We ran PBEsol ΔSCF on r2SCAN geometries on Ga on In's site next to N on O's site in bixbyite In2O3 [Ia-3] (charge -1, on the In site with 6 O at 2.18 Å, atom: N with 1 Ga at 1.98 Å and 3 In at 2.11 to 2.17 Å, part of the defect) (remark: such values missed their lab check) and found that its N 1s core-level binding energy shift relative to substitutional N on the O site in charge state -1 is 0.01 eV.
When wurtzite GaN with Mg on 4.17% of the cation sites and O on 4.17% of the anion sites (stress-free, one quasi-random Ga46Mg2N46O2 cell) is calculated with r2SCAN+rVV10 (remark: not checked against measurements), the lattice parameter a is 3.183 Å and the unit-cell edge c is 5.177 Å.
We ran r2SCAN-D4//ωB97X-D3(BJ) on the dissociative attachment process e + AsHBr2 → Br⁻ + AsHBr in the gas phase (remark: not checked against measurements) and found that its thermodynamic threshold (T = 0 K) is -0.70 eV.
When a free-standing (111) slab of polar orthorhombic (Pca21) HfO2 with 4 cation layers (polar axis c, 1×2 cell, with 1 × (O²⁻ added on the positive face and O²⁻ taken off on the negative face) per 90 Å² cell) is calculated with r2SCAN+rVV10 (remark: not checked against measurements), the average bond distance in metal layer 1 counting from the positively polarised surface is 2.094 Å, the average bond distance in metal layer 2 counting from the positively polarised surface is 2.133 Å, the average bond distance in metal layer 3 counting from the positively polarised surface is 2.131 Å and the average bond distance in metal layer 4 counting from the positively polarised surface is 2.101 Å.
We ran LAK on r2SCAN geometries on an O atom (bonded to 2 Ga and 1 Zn; 2.41 Å from the defect) at interstitial H (charge +1; as a hydroxyl; nearest metals Ga at 2.6 Å, Zn at 2.7 Å, In at 2.7 Å, In at 3.0 Å and In at 3.0 Å) in a-InGaZnO4 obtained at a quenching rate of 270 K ps⁻¹ (remark: such values missed their lab check; a learned potential made the glass; includes a lasting rearrangement of the glass) and found that its ¹⁷O QCC (C_Q) is 4.81 MHz.
We ran transition-state theory on r2SCAN+rVV10 on the reaction Ru(PhEt)(Et-chd) → Ru(PhEt)* + Et-chd (Ru(PhEt)(Et-chd) = (1-ethyl-1,4-cyclohexadiene)(ethylbenzene)ruthenium) at a full inhibitor layer of (dimethylamino)trimethylsilane (bound by SiMe3(NMe2) + H* → SiC3H9* + C2H7N; 2.8 per nm²) on amorphous SiO2 with 4.1 OH/nm² (1.45 nm² cell, gas at 10 Pa) (remark: not checked against measurements; a higher saddle may lie on the way; crowded by its periodic images; from a constrained structure, not a true saddle; one patch of a glass that a learned potential made; other bonds change too; the constraint may raise the top; the slab has a lower form; the top is only rough; with estimated vibrations) and found that its log10 of the site-normalized net reaction rate in s⁻¹ at 150 °C, with competing channels neglected is -43.2, its log10 of the site-normalized net reaction rate in s⁻¹ at 250 °C, with competing channels neglected is -35.4 and its log10 of the site-normalized net reaction rate in s⁻¹ at 350 °C, with competing channels neglected is -30.0.
We ran DD-RSH-CAM on the point defect Hf_Al in ordered In0.75Al0.25As [P-43m, cubic] (an ordered alloy) and found that its r_min(Hf–As), charge state q = +1 is 2.60 Å and its displacement of Hf from the lattice site in charge state +1 is 0.01 Å.
We ran ωB97M-V//r2SCAN+rVV10 on the reaction N-SiHCl2* + NH3 → N-SiHCl(NH2)* + HCl (co-reactant's ligand exchange; following N-H* + SiHCl3 → N-SiHCl2* + HCl; the grafted Si is bonded to one NH of the surface) on β-Si3N4(0001) with 6.0 NH2 and 6.0 NH per nm² (1.50 nm² cell) (remark: not checked against measurements) and found that its reactant adsorption energy (negative if bound) is -0.37 eV, its reaction energy from separated reactants to separated products is 0.45 eV, its E_rxn at the most stable site found (separated products vs. separated reactants) is 0.39 eV, its ΔE_rxn from the separated reactants to the adsorbed products, prior to desorption is 0.14 eV and its product desorption energy is 0.31 eV.
We ran RPBE on r2SCAN+rVV10 geometries on single K atom on freestanding pristine monolayer InSe (remark: the same calculation in r2SCAN+rVV10 missed its lab check; may not be converged) and found that its E_bind at the most favourable binding site, free-atom reference, positive when bound is 1.28 eV and its energy at the top of the pass-through barrier, relative to the atom far from the sheet is 1.64 eV.
When the gas-phase dissociation TeCl(OiPr)⁻ → TeCl + OiPr⁻ is calculated with ωB97M-V//ωB97X-D3(BJ) (remark: not checked against measurements), the ΔE_diss(0 K) is 2.49 eV.
We ran ωB97M-V//r2SCAN+rVV10 on the reaction N-H* + MoO2Br2 → N-MoO2Br* + HBr on AlN(0001) slab in which three of every four top aluminum atoms carry NH2 and the fourth carries NH3 (1.00 nm² cell) (remark: r2SCAN+rVV10 missed its lab check on barriers; includes a surface proton's move; the polar slab has an unscreened field) and found that its transition-state energy relative to the adsorbed state is 0.59 eV.
When an isolated neutral Xe–Cs atom pair (lowest electronic state found, spin-unrestricted) is calculated with scalar-relativistic r2SCAN, the net unpaired electron count at an internuclear distance of 0.8 Å is 5, the net unpaired electron count at an internuclear distance of 1 Å is 3, the net unpaired electron count at an internuclear distance of 1.1 Å is 3, the net unpaired electron count at an internuclear distance of 1.2 Å is 1, the net unpaired electron count at an internuclear distance of 1.3 Å is 3 and the net unpaired electron count at an internuclear distance of 1.4 Å is 3.